DFT results

Q: What does HSE06-D3(BJ)//r2SCAN+rVV10 give for (cyclopentadienyl)tris(dimethylamido)hafnium adsorbed on a full inhibitor layer of (dimethylamino)trimethylsilane (bound by SiMe3(NMe2) + H* → SiC3H9* + C2H7N; 2.5 per nm²), less one molecule per cell, on amorphous HfO₂ with 6.7 OH/nm² (A = 1.19 nm² per cell) (remark: not checked against measurements; one patch of a glass that a learned potential made)?
A: The adsorption energy for molecular (undissociated) adsorption, negative if favorable is -1.32 eV.